Computed values

* interface between a-Ho₂O₃ and single-layer WSe₂: r2SCAN (remark: a learned potential made the glass; this method failed its lab check) gate dielectric density 8.359 g cm⁻³, ion-clamped dielectric constant of the insulator 3.783
* interface between a-La₀.₇Mg₀.₃O₁.₃₅ and 4H-SiC: r2SCAN (remark: a learned potential made the glass) gate dielectric density 5.344 g cm⁻³, ion-clamped dielectric constant of the insulator 3.833
* interface between a-Ga₀.₉Mg₀.₁O₁.₄₅ and 4H-SiC: r2SCAN (remark: a learned potential made the glass) gate dielectric density 4.902 g cm⁻³, ion-clamped dielectric constant of the insulator 3.379
* interface between a-SiO₁.₇₁N₀.₁₉ and GaAs: r2SCAN (remark: a learned potential made the glass; this method failed its lab check) gate dielectric density 2.292 g cm⁻³, ion-clamped dielectric constant of the insulator 2.270
* interface between a-Sc₀.₆Ti₀.₄O₁.₇ and single-layer MoS₂: r2SCAN (remark: a learned potential made the glass; this method failed its lab check) gate dielectric density 3.516 g cm⁻³, ion-clamped dielectric constant of the insulator 4.293
* interface between a-AlTaO₄ and GaAs: r2SCAN (remark: a learned potential made the glass; this method failed its lab check) gate dielectric density 5.260 g cm⁻³, ion-clamped dielectric constant of the insulator 3.216
* interface between a-SiO₂ and GaP: r2SCAN (remark: a learned potential made the glass; this method failed its lab check) gate dielectric density 2.308 g cm⁻³, ion-clamped dielectric constant of the insulator 2.179
* interface between a-Zn₀.₈La₀.₂O₁.₁ and single-layer MoSe₂: r2SCAN (remark: a learned potential made the glass; this method failed its lab check) gate dielectric density 5.590 g cm⁻³, ion-clamped dielectric constant of the insulator 4.070
* amorphous Ga0.9Ca0.1O1.45 on GaN: r2SCAN (remark: a learned potential made the glass) gate dielectric density 4.794 g cm⁻³, ion-clamped dielectric constant of the insulator 3.348
* interface between a-Ge₀.₇Si₀.₃O₂ and Ge₇Sn: r2SCAN (remark: a learned potential made the glass; this method failed its lab check) gate dielectric density 3.104 g cm⁻³, ion-clamped dielectric constant of the insulator 2.358
* amorphous AlSmO3 on 4H-SiC: r2SCAN (remark: a learned potential made the glass) gate dielectric density 5.323 g cm⁻³, ion-clamped dielectric constant of the insulator 3.332
* interface between a-In₀.₆Ta₀.₄O₁.₉ and GaP: r2SCAN (remark: a learned potential made the glass; this method failed its lab check) gate dielectric density 7.108 g cm⁻³, ion-clamped dielectric constant of the insulator 4.104
* interface between a-Si₀.₉Y₀.₁O₁.₉₅ and single-layer WS₂: r2SCAN (remark: a learned potential made the glass; this method failed its lab check) gate dielectric density 2.461 g cm⁻³, ion-clamped dielectric constant of the insulator 2.251
* amorphous Be2Tm2O5 on GaN: r2SCAN (remark: a learned potential made the glass) gate dielectric density 7.142 g cm⁻³, ion-clamped dielectric constant of the insulator 3.441
* interface between a-La₀.₆Y₀.₄O₁.₅ and 4H-SiC: r2SCAN (remark: a learned potential made the glass) gate dielectric density 5.684 g cm⁻³, ion-clamped dielectric constant of the insulator 4.064
* interface between a-Ba₀.₅P₀.₅O₁.₅N₀.₁₇ and GaN: r2SCAN (remark: a learned potential made the glass) gate dielectric density 3.978 g cm⁻³, ion-clamped dielectric constant of the insulator 2.706
* interface between a-Mg₀.₆Si₀.₄O₁.₂N₀.₁₃ and 4H-SiC: r2SCAN (remark: a learned potential made the glass) gate dielectric density 2.725 g cm⁻³, ion-clamped dielectric constant of the insulator 2.646
* interface between a-Be₀.₆Y₀.₄O₁.₂ and GaN: r2SCAN (remark: a learned potential made the glass) gate dielectric density 4.025 g cm⁻³, ion-clamped dielectric constant of the insulator 3.315
* amorphous Ta0.6Hf0.4O2.3 on monolayer WS2: r2SCAN (remark: a learned potential made the glass; this method failed its lab check) gate dielectric density 7.550 g cm⁻³, ion-clamped dielectric constant of the insulator 4.013
* interface between a-La₂Si₂O₇ and Si: r2SCAN (remark: a learned potential made the glass; this method failed its lab check) gate dielectric density 4.480 g cm⁻³, ion-clamped dielectric constant of the insulator 3.163
* amorphous Ga0.8Hf0.2O1.6 on 4H-SiC: r2SCAN (remark: a learned potential made the glass) gate dielectric density 5.862 g cm⁻³, ion-clamped dielectric constant of the insulator 3.481
* interface between a-Ba₀.₅Y₀.₅O₁.₀₇N₀.₁₂ and Si: r2SCAN (remark: a learned potential made the glass; this method failed its lab check) gate dielectric density 4.915 g cm⁻³, ion-clamped dielectric constant of the insulator 3.822
* amorphous Hf0.9Ca0.1O1.9 on InAlAs2: r2SCAN (remark: a learned potential made the glass; this method failed its lab check) gate dielectric density 8.513 g cm⁻³, ion-clamped dielectric constant of the insulator 4.005
* amorphous B0.8Ge0.2O1.37N0.15 on InGaAs2: r2SCAN (remark: a learned potential made the glass; this method failed its lab check) gate dielectric density 2.180 g cm⁻³, ion-clamped dielectric constant of the insulator 2.249